Computed values

compound	symmetry	theory	remark	excess enthalpy over a mechanical mixture of Pmm2 Si4CGe3 and Pmm2 Si4CSn3 [meV atom⁻¹]
C2 Ge3 Si8 Sn3	C2, no. 5	optB88-vdW	doubtful: it includes the strain energy of another functional's geometry	20.64